Sc₃Ag₄Si₄ (#71); r2SCAN; intraband plasma frequency: 2.86 eV; √⟨v_F²⟩: 4.77 ×10⁵ m/s; ρλ: 31.9 ×10⁻¹⁶ Ω m²; minimum plasma frequency: 1.96 eV; maximum plasma frequency: 3.60 eV; best-axis ρλ: 22.9 ×10⁻¹⁶ Ω m²
LuNi2Ge2 (I4/mmm); r2SCAN; rigidity modulus: 50.8 GPa; modulus of elasticity: 135 GPa; Poisson's ratio ν: 0.33; volumetric mass density: 9.43 g/cm3; bulk modulus (K): 134 GPa; universal anisotropy factor AU: 0.23
PdTiO₄ (#109); r2SCAN with spin–orbit coupling; spin-splitting energy ΔE (VB): 0.00 meV; spin splitting of the conduction band: 0.00 meV
Tb₃CuSnS₇ (#173); r2SCAN; Vzz(Cu): 9.54 ×10²¹ V/m²; copper electric field gradient (EFG) asymmetry parameter: 0.00; magnitude of the Cu quadrupole coupling constant: 50.8 MHz; highest nuclear quadrupole resonance frequency of copper: 25.4 MHz; Vzz(Sn): -3.14 ×10²¹ V/m²; tin electric field gradient (EFG) asymmetry parameter: 0.00